1. solid Sc(C5HMe4)3 (C5HMe4 has SMILES Cc1c(C)c(C)[cH-]c1C), hypothetical molecular crystal, R-3, primitive cell containing 2 f.u., structure prototype: the Lu analog: rev-vdW-DF2 average Sc–C bond length 2.634 Å, closest intermolecular C···H contact 2.66 Å, shortest intermolecular H···H distance 2.13 Å, shortest intermolecular C···C distance 3.48 Å